HSE run on K2O13Zr6 (space group C2/m) finished: calculated least direct gap = 6.14 eV, calculated band gap with spin-orbit coupling = 6.10 eV
HSE run on BiCrF8Na2 (space group Cmmm) finished: calculated least direct gap = 4.68 eV, calculated band gap with spin-orbit coupling = 4.20 eV
r²SCAN run on TlPdIO6 (space group P312) finished: calculated least direct gap = 1.92 eV, calculated band gap with spin-orbit coupling = 1.57 eV
HSE run on cesium manganese bromide (space group R-3m) finished: calculated least direct gap = 4.64 eV
HSE run on CsH6NaSi (space group P312) finished: calculated least direct gap = 3.11 eV, calculated band gap with spin-orbit coupling = 2.96 eV
HSE run on TlUO3Cl (space group P21/m) finished: calculated least direct gap = 3.46 eV, calculated band gap with spin-orbit coupling = 3.04 eV, calculated least direct gap with spin-orbit coupling = 3.06 eV
HSE run on HgIr2O6 (space group C2/m) finished: calculated least direct gap = 0.97 eV
HSE run on Cs3F5Mg (space group I4/mcm) finished: calculated least direct gap = 7.06 eV, calculated band gap with spin-orbit coupling = 7.05 eV
HSE run on SbS2 (space group C2/m) finished: calculated least direct gap = 1.35 eV, calculated band gap with spin-orbit coupling = 1.34 eV, calculated least direct gap with spin-orbit coupling = 1.34 eV
HSE run on AcGaSe2 (space group P2_1/m) finished: calculated least direct gap = 2.52 eV, calculated band gap with spin-orbit coupling = 2.28 eV, calculated least direct gap with spin-orbit coupling = 2.50 eV
HSE run on C21H16O3 (space group P2_1) finished: calculated least direct gap = 3.52 eV, calculated band gap with spin-orbit coupling = 3.52 eV
HSE run on BaHo2NiO5 (space group Immm) (remark: 4f levels left out) finished: calculated least direct gap = 3.88 eV
HSE run on O6PmRa2Sb (space group Fm-3m) (remark: 4f levels left out) finished: calculated least direct gap = 5.35 eV, calculated band gap with spin-orbit coupling = 5.34 eV, calculated least direct gap with spin-orbit coupling = 5.34 eV
HSE run on Ra2LuMoO6 (space group Immm) finished: calculated least direct gap = 1.07 eV
HSE run on C14H18Cl4MoN2 (space group C2/m) finished: calculated least direct gap = 1.78 eV
HSE run on beta-nickel pyroarsenate finished: calculated least direct gap = 4.82 eV
HSE run on Ca3CoO6 (space group C2) finished: calculated least direct gap = 1.56 eV
HSE run on CsLiMnTe2 (space group I-4m2) finished: calculated least direct gap = 3.11 eV, calculated band gap with spin-orbit coupling = 2.72 eV
HSE run on C40H26K2O8 (space group C2/c) finished: calculated least direct gap = 3.36 eV, calculated band gap with spin-orbit coupling = 3.35 eV
HSE run on CsMoO8P2 (space group P2_1/c) finished: calculated least direct gap = 3.24 eV
HSE run on Sr3Ga2O5Cl2 (space group P212121) finished: calculated least direct gap = 5.25 eV, calculated band gap with spin-orbit coupling = 5.25 eV
r²SCAN+rVV10 run on tellurium tetrachloride (space group C2/c) finished: calculated least direct gap = 3.29 eV, calculated band gap with spin-orbit coupling = 3.04 eV
HSE run on AlF4HRb2 (space group P4/mmm) finished: calculated least direct gap = 7.26 eV, calculated band gap with spin-orbit coupling = 6.57 eV
GW (G0W0 from r²SCAN) run on lithium zinc antimonide (space group F-43m) finished: calculated least direct gap = 1.63 eV, quasiparticle weight at valence top = 0.78, quasiparticle weight at conduction bottom = 0.79, calculated band gap with spin-orbit coupling = 1.32 eV, calculated least direct gap with spin-orbit coupling = 1.42 eV